Computed values

* B8 AlP, under an applied pressure of 8 GPa: hybrid DFT (HSE06) (remark: without LO-TO splitting) highest optical phonon frequency at Γ 493 cm^-1
* MoPt3 (#166): hybrid DFT (HSE06) (remark: without LO-TO splitting) highest optical phonon frequency at Γ 248 cm^-1